| formula | space group | method | E_f [eV/atom] |
|---|---|---|---|
| Cu2In2SeS3 | C2 | DFT-r2SCAN | -0.63 |
| ordered Mg₀.₇₅Zn₀.₂₅Ga | Immm, orthorhombic | MACE-MPA-0 (machine-learned potential) | -0.08 |